Calculated properties

According to ensemble Monte Carlo (on r²SCAN's valleys corrected by HSE06), orthorhombic BaYCuSe₃ (Cmcm, #63) has a percentage fall in electron velocity from its maximum on doubling the field of 28 %, a maximum electron drift velocity of 0.94 10⁷ cm/s, an electric field to reach 90% of the maximum electron drift velocity of 94 kV/cm, a μe along the field (Monte Carlo) of 89 cm²/Vs, a field strength at which the electron drift velocity vd peaks of 120 kV/cm and a mean electron energy ⟨E⟩ (F = 20 kV/cm) of 0.041 eV. At the phonons alone in r²SCAN, at 300 K level, tetragonal TbB₂C₂ (P4/mbm, #127) shows a r2SCAN electron mean free path at 300 K, including any spin-orbit correction of 10.2 nm and a phonon-limited electrical resistivity at 300 K (r2SCAN, including any spin-orbit correction) of 16.34 uOhm cm. According to r2SCAN, rhombohedral Y₂Fe₂Ni₁₅ (R-3m, #166) has a largest site-resolved magnetic moment of 2.99 μ_B, a μ_0M_s of 0.66 T, an absolute DOS spin polarization at EF of 68 % and a FM stabilisation energy against the most favourable competing order of 18 meV per magnetic atom. According to r2SCAN, YHfN (P-6m2) has an elastic shear modulus of 77 GPa and an E of 191 GPa. According to r²SCAN, Reuss's bound at 300 K, orthorhombic YCu₂ (Imma, #74) has a r2SCAN-calculated K_Reuss at 300 K of 78.4 GPa. According to r²SCAN+rVV10, monoclinic Zr₂Se₂S (C2/m, #12) has an incompressibility of 81 GPa. According to HSE06, monoclinic Ag₂ZnSiTe₃S (Cm, #8) has an atomic volume of 27.7 A^3/atom. According to r²SCAN+rVV10, the (100) face of monoclinic SrPd₃Bi₂ (C2/m, #12) has an E_vac − EF of 4.15 eV. At the r²SCAN+rVV10 level, BiGeTe3 (R-3) (temperature: 300) shows a r2SCAN BTE lattice thermal conductivity along c at 300 K of 0.84 W/m·K. According to r²SCAN+rVV10, the (100) face of monoclinic PaVO₅ (C2/c, #15) has a γ_surf of 0.90 J/m². According to r2SCAN, tetragonal Ra₄Zr₃TiO₁₂ (P4/mmm, #123) has an atomic volume of 14.8 A^3/atom. At the r2SCAN level, the (215) face of monoclinic Tb₃In₅S₁₂ (P2₁/m, #11) (remark: perhaps lowered by a distortion) shows a γ_surf of 0.63 J/m². According to r2SCAN, orthorhombic MnPd₂ (Pnma, #62) has a percentage of the positive CTE contribution offset by negative-Grüneisen modes at 300 K (r2SCAN) of 0.00 % and a r2SCAN full-QHA average linear CTE at 300 K of 14.0 10⁻⁶/K. According to Meep, on r²SCAN, cubic Mg₃Ga (Pm-3m, #221) has a wire-grid extinction ratio (ER) at λ = 365 nm of 26.2 dB and a wire-grid polarizer transmittance at 365 nm of 81 %. According to HSE06, K2GeF6 (P-3m1) has a calculated energy gap of 8.63 eV. According to r2SCAN, cubic Y₃MgN (Pm-3m, #221) has a λ⟨ω²⟩ (r2SCAN, with any SOC correction) of 89 meV² and an α²F-weighted log-average phonon energy from r2SCAN, including any correction for SOC of 10.1 meV. At the r2SCAN level, cubic scandium(III) oxide shows a calculated energy gap of 4.44 eV. When it is measured, the band gap is 6.0 eV (cubic). According to PBEsol, cubic Cu₃TiTe₄ (P-43m, #215) has an incompressibility of 34 GPa. At the r2SCAN level, cubic Mn₃GeC (Pm-3m, #221) shows a largest site-resolved magnetic moment of 3.00 μ_B, a μ_0M_s of 0.00 T, an absolute DOS spin polarization at EF of 0.00 % and a FM stabilisation energy against the most favourable competing order of -57 meV per magnetic atom. At the r²SCAN+U level, tetragonal Li₄UO₅ (I4/m, #87) shows a net spin moment of 0.00 μB/atom. According to r²SCAN+rVV10, tetragonal Tm₂SnTe (I4₁/amd, #141) (remark: 4f moments left out) has a net spin moment of 0.00 μB/atom. At the r2SCAN level, the (011) face of orthorhombic Na₂ZnBr₄ (Pnma, #62) shows a γ_surf of 0.23 J/m². At the r²SCAN+rVV10 level, monoclinic VSCl (C2/m, #12) (remark: without scattering by spins) shows a κL along a at 300 K (BTE, r2SCAN) of 1.99 W/m·K, a lattice thermal conductivity along the b axis at 300 K (BTE, r2SCAN) of 23.71 W/m·K, a r2SCAN BTE lattice thermal conductivity along c at 300 K of 14.08 W/m·K, an average LTC at 300 K excluding isotope scattering, from r2SCAN Boltzmann transport calculations of 13.32 W/m·K and a phonon thermal conductivity κph in the direction where it is highest, from the Boltzmann equation with r2SCAN at 300 K of 23.71 W/m·K. At the r2SCAN level, monoclinic BaZnIn (C2/m, #12) shows a theoretical density of 5.95 g/cm3, an energy relative to competing phases of 54 meV per atom, an atomization energy per atom of 2.38 eV atom⁻¹ and an electronic DOS g(EF) of 0.79 per eV per atom. According to r2SCAN, monoclinic calcium metavanadate (C2/m, #12) has an atomic volume of 14.2 A^3/atom. According to r2SCAN, RbSbTeO6 (P312) has a net spin moment of 0.00 μB/atom. According to r²SCAN, from the Fermi surface, orthorhombic Ca₂InN (Cmcm, #63) has an average plasma frequency of 2.77 eV. At the r²SCAN+rVV10 level, orthorhombic KNdZnTe₃ (Cmcm, #63) shows a theoretical density of 5.18 g/cm3 and an energy relative to competing phases of 25 meV per atom. According to r2SCAN, the (110) face of cubic thallium tantalum selenide (I-43m, #217) (remark: may be polar) has a γ_surf of 0.49 J/m². According to r2SCAN, rhombohedral MoAl₅ (R-3c, #167) has an incompressibility of 132 GPa. At the r2SCAN level, orthorhombic disodium dimolybdate (Cmce, #64) shows an average sound velocity vm of 2.91 km/s, a fastest elastic wave speed in any crystal direction of 6.77 km/s, a min. single-crystal sound speed (all directions) of 2.11 km/s, an acoustic impedance Z (polycrystal) of 17.9 MRayl and a Cahill–Watson–Pohl κL,min at T = 300 K of 0.87 W/m·K. According to RPBE, orthorhombic MnFe₂Ge₃ (Cmmm, #65) (compare: mixture) has a GGA-RPBE atomic volume of 15.06 A^3/atom, an energy of formation E_f at the RPBE level of -0.118 eV atom⁻¹ and a maximum local magnetic moment (RPBE) of 1.98 μ_B.